formula; case; theory; remark; log10 of the reaction probability per collision from the gas (300 °C, if the layer doesn't block it)
the reaction HCOOH* → HCOO* + H* on Rh(111) precovered with 1.9 acac per nm²; 1.57 nm² cell, acac: acetylacetonate; harmonic transition-state theory on optB88-vdW//rev-vdW-DF2; "the same calculation in rev-vdW-DF2 missed its lab check on clean surfaces' barriers; any barrier to entering the layer is left out"; 0.0